the gas-phase dissociative ionization e⁻ + ZnMe(OEt) → ZnMe + OEt⁺ (rearranged) + 2 e⁻ by ωB97M-V//ωB97X-D3(BJ) (remark: not checked against measurements) => thermodynamic threshold (T = 0 K) 9.95 eV
reaction AlBr2I(g) + e⁻ → AlBr2⁺(g) + I(g) + 2e⁻ by r²SCAN-D4//ωB97X-D3(BJ) (remark: not checked against measurements) => thermodynamic threshold (T = 0 K) 10.99 eV